First-principles data

Task: estimate the r2SCAN meta-GGA result for Y2ZnIn3 (Fmmm).
Answer: reflectance (450 nm) 53 %, reflectance (550 nm) 55 %, reflectance (633 nm) 53 % and reflectance (650 nm) 53 %

Q: What does r2SCAN meta-GGA give for Mg3Ni2Si4 (C2/m)?
A: The reflectance (450 nm) is 54 %, the reflectance (550 nm) is 48 %, the reflectance (633 nm) is 49 % and the reflectance (650 nm) is 49 %.

Q: What does r2SCAN meta-GGA give for ScRhAu2 (I-4m2)?
A: The reflectance (450 nm) is 59 %, the reflectance (550 nm) is 52 %, the reflectance (633 nm) is 57 % and the reflectance (650 nm) is 57 %.

Q: What does r2SCAN meta-GGA give for L12 TiIr3 (Pm-3m)?
A: The reflectance (450 nm) is 67 %, the reflectance (550 nm) is 61 %, the reflectance (633 nm) is 58 % and the reflectance (650 nm) is 56 %.

Q: What does r2SCAN meta-GGA give for MgRh2In (Fm-3m)?
A: The reflectance (450 nm) is 51 %, the reflectance (550 nm) is 55 %, the reflectance (633 nm) is 54 % and the reflectance (650 nm) is 54 %.

Q: What does r2SCAN meta-GGA give for CaMg (Pm-3m)?
A: The reflectance (450 nm) is 59 %, the reflectance (550 nm) is 58 %, the reflectance (633 nm) is 59 % and the reflectance (650 nm) is 60 %.

Task: estimate the r2SCAN meta-GGA result for Sc3Ag2Al7 (R-3m).
Answer: reflectance (450 nm) 58 %, reflectance (550 nm) 58 %, reflectance (633 nm) 58 % and reflectance (650 nm) 58 %

Q: What does r2SCAN meta-GGA give for Hf2WPd (P4/mmm)?
A: The reflectance (450 nm) is 55 %, the reflectance (550 nm) is 54 %, the reflectance (633 nm) is 53 % and the reflectance (650 nm) is 53 %.